First-principles data

* Al2 Ga3 N3 O3 (No. 25): r2SCAN50 computed energy gap 7.33 eV
* zinc-blende GaSb (F-43m), +1.5% biaxial strain in the (110) plane: DFT (r2SCAN) (remark: doubtful: the gap is so narrow that the bands may be crossed or inverted) computed energy gap 0.14 eV [experiment: unstrained GaSb (zincblende, F-43m): band gap = 0.73 eV (300 K)]
* Hg1 Mg1 Se1 Te1 (No. 8): r2SCANh computed energy gap 1.43 eV
* calcium nitride (No. 194): hybrid DFT (HSE06) computed energy gap 1.54 eV [experiment: Ca3N2 (α, anti-bixbyite, Ia-3): band gap = 1.55 eV]